With harmonic transition-state theory on optB88-vdW//rev-vdW-DF2, we obtain for the reaction AlH(Cp)* → AlH* + (Cp)* on Al/Co-terminated CoAl(110) (remark: the same calculation in rev-vdW-DF2 missed its lab check on barriers) a log10 of the rate constant of the forward reaction in s⁻¹ at 200 °C of 6.6, a log10 of the rate constant of the forward reaction in s⁻¹ at 300 °C of 7.8, a log10 of the rate constant of the forward reaction in s⁻¹ at 400 °C of 8.7 and a log10(k_rev/s⁻¹) at 300 °C, per site at unit coverages of 8.3.
Calculations on the elementary step H2* → 2H* on Mo(110) with an O precoverage of 10.7 × 10¹⁴ atoms/cm² (A = 1.12 nm²) with harmonic transition-state theory on r²SCAN+rVV10//rev-vdW-DF2 (remark: the same calculation in rev-vdW-DF2 missed its lab check on clean surfaces' barriers; the layer has a lower arrangement that the search missed) yield a log10 of the rate constant of the forward reaction in s⁻¹ at 200 °C of 12.1, a log10 of the rate constant of the forward reaction in s⁻¹ at 300 °C of 12.2, a log10 of the rate constant of the forward reaction in s⁻¹ at 400 °C of 12.3 and a log10 of the reactive sticking coefficient at 300 °C, neglecting site blocking by the layer of -0.3.
Calculations on the surface reaction CH3CH* + O* ⟶ CH3C* + OH* on the Ni(111) slab with harmonic transition-state theory on optB88-vdW//rev-vdW-DF2 (remark: the same calculation in rev-vdW-DF2 missed its lab check on barriers) yield a log10 of the site-normalized forward rate constant in s⁻¹ at unit coverages, 200 °C of 2.4, a log10 of the site-normalized forward rate constant in s⁻¹ at unit coverages, 300 °C of 4.3, a log10 of the site-normalized forward rate constant in s⁻¹ at unit coverages, 400 °C of 5.7 and a log10(k_rev/s⁻¹) at 300 °C, per site at unit coverages of 0.3.
Calculations on the reaction EtCpH* → (EtCp)* + H* on Ni/Si-terminated NiSi(010) (axes b < a < c) (EtCpH: 1-ethylcyclopentadiene) with harmonic transition-state theory on rev-vdW-DF2 (remark: this method missed its lab check on barriers) yield a log10 of the rate constant of the forward reaction in s⁻¹ at 200 °C of 4.6, a log10 of the rate constant of the forward reaction in s⁻¹ at 300 °C of 6.2, a log10 of the rate constant of the forward reaction in s⁻¹ at 400 °C of 7.3, a log10(k_rev/s⁻¹) at 300 °C, per site at unit coverages of 6.0 and a log10 of the probability of reaction per surface impingement from the gas at 300 °C of 0.0.
Calculations on the reaction Mo(N(CH3)2)2(NH)* → Mo(N(CH3)2)2N* + H* on Mo/N-terminated β-Mo2N(001) with harmonic transition-state theory on r²SCAN+rVV10//rev-vdW-DF2 (remark: the same calculation in rev-vdW-DF2 missed its lab check on barriers) yield a log10 of the rate constant of the forward reaction in s⁻¹ at 200 °C of 6.0, a log10 of the rate constant of the forward reaction in s⁻¹ at 300 °C of 7.3, a log10 of the rate constant of the forward reaction in s⁻¹ at 400 °C of 8.3 and a log10(k_rev/s⁻¹) at 300 °C, per site at unit coverages of 2.7.
Calculations on CHNH* → HCN* + H* on Si-terminated HfSi(210) (b < c < a) with harmonic transition-state theory on rev-vdW-DF2 (remark: this method missed its lab check on barriers) yield a log10 of the rate constant of the forward reaction in s⁻¹ at 200 °C of 1.3, a log10 of the rate constant of the forward reaction in s⁻¹ at 300 °C of 3.5, a log10 of the rate constant of the forward reaction in s⁻¹ at 400 °C of 5.0 and a log10(k_rev/s⁻¹) at 300 °C, per site at unit coverages of 4.0.
With harmonic transition-state theory on optB88-vdW//rev-vdW-DF2, we obtain for the reaction Si3H8* + I* → SiH3SiH2SiH2* + HI* on Si-terminated tetragonal MoSi2(112) (remark: the same calculation in rev-vdW-DF2 missed its lab check on barriers) a log10 of the site-normalized forward rate constant in s⁻¹ at unit coverages, 200 °C of 0.2, a log10 of the site-normalized forward rate constant in s⁻¹ at unit coverages, 300 °C of 2.3, a log10 of the site-normalized forward rate constant in s⁻¹ at unit coverages, 400 °C of 3.8 and a log10(k_rev/s⁻¹) at 300 °C, per site at unit coverages of 8.0.
With harmonic transition-state theory on RPBE//rev-vdW-DF2, we obtain for the reaction NbCp(CO)4* → Nb(CO)4* + (Cp)* on Si-terminated NbSi2(10-12) (remark: the barrier may be far too high, as the path may not begin at the reactant's lowest pose; the reactant is unbound in this method, so this means little) a log10 of the rate constant of the forward reaction in s⁻¹ at 200 °C of 2.2, a log10 of the rate constant of the forward reaction in s⁻¹ at 300 °C of 4.1 and a log10 of the rate constant of the forward reaction in s⁻¹ at 400 °C of 5.5.
With harmonic transition-state theory on r²SCAN+rVV10//rev-vdW-DF2, we obtain for the reaction cyclo[CCCH2CH2CCHCH2CH]* + O* → cyclo[CCCH2CH2CCCH2CH]* + OH* on Ru(0001) (remark: the same calculation in rev-vdW-DF2 missed its lab check on barriers) a log10 of the site-normalized forward rate constant in s⁻¹ at unit coverages, 200 °C of -0.5, a log10 of the site-normalized forward rate constant in s⁻¹ at unit coverages, 300 °C of 1.9, a log10 of the site-normalized forward rate constant in s⁻¹ at unit coverages, 400 °C of 3.7 and a log10(k_rev/s⁻¹) at 300 °C, per site at unit coverages of 4.3.
With harmonic transition-state theory on optB88-vdW//rev-vdW-DF2, we obtain for the reaction H2* + Cl* → HCl* + H* on Si-terminated CoSi2(111) (remark: the same calculation in rev-vdW-DF2 missed its lab check on barriers) a log10 of the site-normalized forward rate constant in s⁻¹ at unit coverages, 200 °C of -1.8, a log10 of the site-normalized forward rate constant in s⁻¹ at unit coverages, 300 °C of 0.1, a log10 of the site-normalized forward rate constant in s⁻¹ at unit coverages, 400 °C of 1.5 and a log10(k_rev/s⁻¹) at 300 °C, per site at unit coverages of 6.2.
Calculations on the surface step Rh(CH2CHCH2)* + H* → Rh* + CH3CHCH2* on RhAl(110) terminated by both Al and Rh with harmonic transition-state theory on rev-vdW-DF2 (remark: this method missed its lab check on barriers; the saddle is only one stage's, and another may be higher; DFT didn't follow the whole path) yield a log10 of the site-normalized forward rate constant in s⁻¹ at unit coverages, 200 °C of 4.2, a log10 of the site-normalized forward rate constant in s⁻¹ at unit coverages, 300 °C of 5.7, a log10 of the site-normalized forward rate constant in s⁻¹ at unit coverages, 400 °C of 6.8 and a log10(k_rev/s⁻¹) at 300 °C, per site at unit coverages of 10.1.
With harmonic transition-state theory on rev-vdW-DF2, we obtain for WO2Br(ads) → WOBr(ads) + O(ads) on the W(110) surface (remark: this method missed its lab check on barriers) a log10 of the rate constant of the forward reaction in s⁻¹ at 200 °C of 11.1, a log10 of the rate constant of the forward reaction in s⁻¹ at 300 °C of 11.4, a log10 of the rate constant of the forward reaction in s⁻¹ at 400 °C of 11.7 and a log10(k_rev/s⁻¹) at 300 °C, per site at unit coverages of 3.3.
With harmonic transition-state theory on r²SCAN+rVV10//rev-vdW-DF2, we obtain for the TiBr* ⟶ Ti* + Br* dissociation on the Si-terminated (111) facet of TiSi2 (C54 phase) (remark: the same calculation in rev-vdW-DF2 missed its lab check on barriers) a log10 of the rate constant of the forward reaction in s⁻¹ at 200 °C of 2.1, a log10 of the rate constant of the forward reaction in s⁻¹ at 300 °C of 3.9, a log10 of the rate constant of the forward reaction in s⁻¹ at 400 °C of 5.1 and a log10(k_rev/s⁻¹) at 300 °C, per site at unit coverages of 12.8.
Calculations on the surface reaction H2O* + Cl* ⟶ HCl* + OH* on the Ir(111) slab with harmonic transition-state theory on optB88-vdW//rev-vdW-DF2 (remark: the same calculation in rev-vdW-DF2 missed its lab check on barriers) yield a log10 of the site-normalized forward rate constant in s⁻¹ at unit coverages, 200 °C of -0.7, a log10 of the site-normalized forward rate constant in s⁻¹ at unit coverages, 300 °C of 1.8, a log10 of the site-normalized forward rate constant in s⁻¹ at unit coverages, 400 °C of 3.5 and a log10(k_rev/s⁻¹) at 300 °C, per site at unit coverages of 12.2.
Calculations on the reaction HCN* → CH* + N* on Al-terminated θ-CuAl2(001) with harmonic transition-state theory on rev-vdW-DF2 (remark: this method missed its lab check on barriers; the surface itself rearranges) yield a log10 of the rate constant of the forward reaction in s⁻¹ at 200 °C of 3.1, a log10 of the rate constant of the forward reaction in s⁻¹ at 300 °C of 4.9 and a log10 of the rate constant of the forward reaction in s⁻¹ at 400 °C of 6.2.
Calculations on the reaction Ir(Me-amd)(CO)* → Ir(CO)* + Me-amd* on Al/Ir-terminated IrAl(110) (Me-amd: N,N'-dimethylacetamidinate) with harmonic transition-state theory on rev-vdW-DF2 (remark: this method missed its lab check on barriers) yield a log10 of the rate constant of the forward reaction in s⁻¹ at 200 °C of 7.7, a log10 of the rate constant of the forward reaction in s⁻¹ at 300 °C of 8.6, a log10 of the rate constant of the forward reaction in s⁻¹ at 400 °C of 9.2 and a log10(k_rev/s⁻¹) at 300 °C, per site at unit coverages of 11.9.
With harmonic transition-state theory on RPBE//rev-vdW-DF2, we obtain for cleavage of hydrogen from surface-bound SiHCl2, with SiCl2 and H both staying adsorbed, on NiSi2(111) terminated by silicon a log10 of the rate constant of the forward reaction in s⁻¹ at 200 °C of 3.4, a log10 of the rate constant of the forward reaction in s⁻¹ at 300 °C of 5.0, a log10 of the rate constant of the forward reaction in s⁻¹ at 400 °C of 6.1 and a log10(k_rev/s⁻¹) at 300 °C, per site at unit coverages of 6.2.
With harmonic transition-state theory on rev-vdW-DF2, we obtain for the reaction Ru(acac)* → Ru* + acac* on Al-terminated RuAl(100) (acac: acetylacetonate) (remark: this method missed its lab check on barriers; no saddle, and the path may rise further) a log10 of the rate constant of the forward reaction in s⁻¹ at 200 °C of 8.6, a log10 of the rate constant of the forward reaction in s⁻¹ at 300 °C of 9.3 and a log10 of the rate constant of the forward reaction in s⁻¹ at 400 °C of 9.8.
With harmonic transition-state theory on RPBE//rev-vdW-DF2, we obtain for ScI3* dissociation to ScI2* + I* on the Al3Sc(111) surface exposing both Al and Sc a log10 of the rate constant of the forward reaction in s⁻¹ at 200 °C of 5.3, a log10 of the rate constant of the forward reaction in s⁻¹ at 300 °C of 6.6, a log10 of the rate constant of the forward reaction in s⁻¹ at 400 °C of 7.4, a log10(k_rev/s⁻¹) at 300 °C, per site at unit coverages of 11.6 and a log10 of the probability of reaction per surface impingement from the gas at 300 °C of 0.0.
Calculations on *HCN → *CH + *N on CN*-precovered Rh(111), 2.0 CN* nm⁻² (A = 1.01 nm²) with harmonic transition-state theory on rev-vdW-DF2 (remark: this method missed its lab check on clean surfaces' barriers) yield a log10 of the rate constant of the forward reaction in s⁻¹ at 200 °C of 4.2, a log10 of the rate constant of the forward reaction in s⁻¹ at 300 °C of 5.7, a log10 of the rate constant of the forward reaction in s⁻¹ at 400 °C of 6.8 and a log10(k_rev/s⁻¹) at 300 °C, per site at unit coverages of -0.3.
With harmonic transition-state theory on r²SCAN+rVV10//rev-vdW-DF2, we obtain for cyclo[CH(SiCl)CHCHCHCH](ads) → Cp(ads) + SiCl(ads) on the mixed Ru/Si-terminated (110) surface of CsCl-structured RuSi (remark: the same calculation in rev-vdW-DF2 missed its lab check on barriers) a log10 of the rate constant of the forward reaction in s⁻¹ at 200 °C of 5.0, a log10 of the rate constant of the forward reaction in s⁻¹ at 300 °C of 6.4, a log10 of the rate constant of the forward reaction in s⁻¹ at 400 °C of 7.4 and a log10(k_rev/s⁻¹) at 300 °C, per site at unit coverages of 10.1.
With harmonic transition-state theory on RPBE//rev-vdW-DF2, we obtain for the reaction H2O* + Cl* → HCl* + OH* on Si-terminated TaSi2(10-12) a log10 of the site-normalized forward rate constant in s⁻¹ at unit coverages, 200 °C of 9.0, a log10 of the site-normalized forward rate constant in s⁻¹ at unit coverages, 300 °C of 9.6, a log10 of the site-normalized forward rate constant in s⁻¹ at unit coverages, 400 °C of 9.9 and a log10(k_rev/s⁻¹) at 300 °C, per site at unit coverages of 10.9.
With harmonic transition-state theory on optB88-vdW//rev-vdW-DF2, we obtain for the reaction Co(Me-amd)* + H* → Co* + HMe-amd* on Co(0001) (HMe-amd: N,N'-dimethylacetamidine, Me-amd: N,N'-dimethylacetamidinate) (remark: the same calculation in rev-vdW-DF2 missed its lab check on barriers; the saddle is only one stage's, and another may be higher; DFT didn't follow the whole path) a log10 of the site-normalized forward rate constant in s⁻¹ at unit coverages, 200 °C of -3.8, a log10 of the site-normalized forward rate constant in s⁻¹ at unit coverages, 300 °C of -0.8, a log10 of the site-normalized forward rate constant in s⁻¹ at unit coverages, 400 °C of 1.3 and a log10(k_rev/s⁻¹) at 300 °C, per site at unit coverages of 4.5.
Calculations on C2H5(ads) → CH3(ads) + CH2(ads) on Pt(111) with harmonic transition-state theory on rev-vdW-DF2 (remark: this method missed its lab check on barriers) yield a log10 of the rate constant of the forward reaction in s⁻¹ at 200 °C of -3.6, a log10 of the rate constant of the forward reaction in s⁻¹ at 300 °C of -0.7, a log10 of the rate constant of the forward reaction in s⁻¹ at 400 °C of 1.4 and a log10(k_rev/s⁻¹) at 300 °C, per site at unit coverages of 0.5.